Simulation summary

r2SCAN+SOC run on Pt4Al3GaGe4 in P-43m finished: excess enthalpy over a mechanical mixture of F-43m PtGaGe and F-43m PtAlGe = -0.506 meV atom⁻¹